Computed values

isolated slab with 6 metal-atom layers built from bulk antipolar Pbca ZrO2 in the (001) orientation, Miller indices referred to the 10.1 × 5.3 × 5.1 Å cell, unpassivated, 1 Al_Zr + 1 H_i per 53 Å² surface cell, dopants in the outermost cation layer by one-shot HSE06 on r2SCAN+rVV10 orbitals and geometries (remark: the same calculation in r2SCAN+rVV10 missed its lab check; includes a lasting rearrangement of the host with the dopants in the middle; includes a rearrangement of a face with the dopants in the middle) -> dopant site energy relative to the mid-film position (negative = more stable) -1.575 eV per Al